Computed values

According to r2SCAN + T-matrix, Li_i in C (Fd-3m) (neutral charge state with 1 unpaired electron) (remark: not checked against measurements; leaves out scattering by the defect's spin or reorientation) has a lowest resonant phonon-scattering frequency, sharp or broad, from the scattering phase shifts of 17 THz. At the HSE06 (partly with r2SCAN force constants) + T-matrix level, Fe_Al in AlAs (-1 charge state with 4 unpaired e⁻) (remark: not checked against measurements; the defect's scattering is probably a little low; a charged defect's resonance can depend on the cell's size; leaves out scattering by the defect's spin or reorientation) shows a lowest resonant phonon-scattering frequency, sharp or broad, from the scattering phase shifts of 2.2 THz. At the HSE06 (partly with r2SCAN force constants) + T-matrix level, Cu_Si in 3C-SiC (-1 charge state with 2 unpaired e⁻) (remark: not checked against measurements; the defect's scattering is probably a little low; a charged defect's resonance can depend on the cell's size; leaves out scattering by the defect's spin or reorientation; rough, as its electronic state depends on the k-points) shows a lowest resonant phonon-scattering frequency, sharp or broad, from the scattering phase shifts of 3.5 THz. At the r2SCAN + T-matrix level, In on Zn's site in wurtzite ZnO (P63mc) (charge +1) (remark: not checked against measurements; the defect's scattering is probably a little low; a charged defect's resonance can depend on the cell's size) shows a lowest resonant phonon-scattering frequency, sharp or broad, from the scattering phase shifts of 2.3 THz. At the HSE06 (partly with r2SCAN force constants) + T-matrix level, P_N in β-Si3N4 (6h position of the nitrogen sublattice, uncharged, phosphorus off the lattice site after relaxation) (remark: not checked against measurements; this method makes the pure crystal's conductivity far too high) shows a lowest resonant phonon-scattering frequency, sharp or broad, from the scattering phase shifts of 4.9 THz.